First-principles data

Q: What does r²SCAN+U give for PdCrF6 (space group P-1)?
A: The hole mass (at 13° from the normal to the ac plane) is 2.4 m_e, the hole mass (at 16° from [10−1]) is 5.8 m_e and the hole mass (at 16° from [101]) is 7.4 m_e.

Task: estimate the r²SCAN+rVV10 result for RbNaNpBr6 (space group P-31c).
Answer: hole mass (in the ab plane) 46 m_e and hole mass (along c) 7.6 m_e

Q: What does r²SCAN+rVV10 give for Ag3KRb2P2 (space group R-3m)?
A: The hole mass (in the ab plane) is 1.2 m_e and the hole mass (along c) is 1.7 m_e.

Q: What does r²SCAN+rVV10 give for RhInBr6 (space group C2)?
A: The hole mass (at 18° from the normal to the bc plane) is 1.2 m_e, the hole mass (at 18° from c) is 2.0 m_e and the hole mass (along b) is 16 m_e.

Task: estimate the r²SCAN+rVV10 result for CsBrCl (space group I4/mmm).
Answer: hole mass (in the ab plane) 13 m_e and hole mass (along c) 0.50 m_e

Q: What does r²SCAN+rVV10 give for Np2KCs3Te6 (space group C2/m)?
A: The hole mass (along b) is 2.4 m_e, the hole mass (at 19° from [101]) is 2.7 m_e and the hole mass (at 12° from [10−1]) is 7.3 m_e.

Q: What does r²SCAN give for K2CdC2O6 (space group R-3m)?
A: The hole mass (in the ab plane) is 1.6 m_e and the hole mass (along c) is 16 m_e.

Q: What does r²SCAN+U give for FeVSbO6 (space group P42nm)?
A: The hole mass (in the ab plane) is 5.8 m_e.

Q: What does r²SCAN+rVV10 give for C4H12O14P2Zn (space group P-1)?
A: The hole mass (at 3° from [110]) is 2.5 m_e and the hole mass (at 2° from [1−10]) is 4.5 m_e.

Q: What does r²SCAN give for CrSmS3 (space group Pnma)?
A: The hole mass (along b) is 0.35 m_e, the hole mass (along a) is 0.49 m_e and the hole mass (along c) is 2.5 m_e.

Task: estimate the r²SCAN+rVV10 result for K2ZnBr3Cl (space group P21/m).
Answer: hole mass (along b) 0.40 m_e, hole mass (along a) 9.7 m_e and hole mass (normal to the ab plane) 38 m_e

Q: What does r²SCAN+rVV10 give for SrAg2SnSeS3 (space group P1)?
A: The hole mass (at 7° from the normal to the ab plane) is 0.31 m_e, the hole mass (at 7° from [1−10]) is 0.35 m_e and the hole mass (at 4° from [110]) is 1.0 m_e.

Task: estimate the r²SCAN result for La2NBr2F (space group Ibam).
Answer: hole mass (along c) 0.96 m_e, hole mass (along b) 8.1 m_e and hole mass (along a) 23 m_e

Task: estimate the r²SCAN+rVV10 result for Na2Y2HfSe6 (space group C2/m).
Answer: hole mass (along b) 0.41 m_e, hole mass (along a) 0.51 m_e and hole mass (normal to the ab plane) 5.0 m_e

Task: estimate the r²SCAN result for Ba3Pa2As2O5 (space group I4/mmm).
Answer: hole mass (in the ab plane) 0.39 m_e

Q: What does r²SCAN give for AlAg2F5 (space group Cmcm)?
A: The hole mass (along c) is 1.5 m_e and the hole mass (along a) is 31 m_e.

Q: What does r²SCAN+rVV10 give for Cu3K2CsP2 (space group R-3m)?
A: The hole mass (in the ab plane) is 0.77 m_e and the hole mass (along c) is 1.8 m_e.

Task: estimate the r²SCAN+rVV10 result for C8H12O6P2 (space group P2_1/c).
Answer: hole mass (at 4° from a) 11 m_e and hole mass (along b) 14 m_e

Q: What does r²SCAN give for Cs3TcF7 (space group P4/mbm)?
A: The hole mass (along c) is 37 m_e.

Q: What does r²SCAN+rVV10 give for C8H30N4O12P4 (space group P-1)?
A: The hole mass (along a) is 3.5 m_e.

Q: What does r²SCAN+U give for Rb3CoNO3Cl4 (space group Pnma)?
A: The hole mass (along a) is 2.9 m_e.

Task: estimate the r²SCAN result for BeS (space group P6_3mc).
Answer: hole mass (in the ab plane) 1.0 m_e and hole mass (along c) 1.4 m_e

Q: What does r²SCAN give for HfLiKF6 (space group P-31c)?
A: The hole mass (in the ab plane) is 32 m_e.

Q: What does r²SCAN give for RbLi3Se2 (space group C2/m)?
A: The hole mass (at 6° from c) is 0.69 m_e, the hole mass (along b) is 3.0 m_e and the hole mass (at 6° from the normal to the bc plane) is 8.9 m_e.

Q: What does r²SCAN+rVV10 give for In2Te2Se (space group Cc)?
A: The hole mass (along b) is 0.39 m_e, the hole mass (at 19° from c) is 0.69 m_e and the hole mass (at 19° from the normal to the bc plane) is 2.1 m_e.

Q: What does r²SCAN give for NaClO4 (space group Pnma)?
A: The hole mass (along b) is 3.4 m_e, the hole mass (along a) is 14 m_e and the hole mass (along c) is 19 m_e.

Task: estimate the r²SCAN+U result for MgV2O10P2 (space group C2/m).
Answer: hole mass (along b) 3.3 m_e and hole mass (at 19° from the normal to the ab plane) 36 m_e

Task: estimate the r²SCAN+rVV10 result for KCsGeS3 (space group C2/m).
Answer: hole mass (along b) 2.7 m_e, hole mass (at 14° from the normal to the ab plane) 4.0 m_e and hole mass (at 14° from a) 7.9 m_e

Q: What does r²SCAN+rVV10 give for C18H16B2F8N4 (space group P-1)?
A: The hole mass (at 15° from the normal to the bc plane) is 0.79 m_e, the hole mass (at 19° from c) is 2.6 m_e and the hole mass (at 14° from the normal to the ac plane) is 7.9 m_e.

Task: estimate the r²SCAN result for PbNa2F6 (space group P4_2/mnm).
Answer: hole mass (in the ab plane) 7.7 m_e and hole mass (along c) 9.6 m_e

Task: estimate the r²SCAN result for Sb4O5Br2 (space group P21/c).
Answer: hole mass (along b) 0.59 m_e, hole mass (at 6° from a) 0.64 m_e and hole mass (at 6° from the normal to the ab plane) 0.95 m_e

Task: estimate the r²SCAN+rVV10 result for C12H26S2 (space group P-1).
Answer: hole mass (at 14° from b) 3.2 m_e and hole mass (at 14° from the normal to the bc plane) 4.7 m_e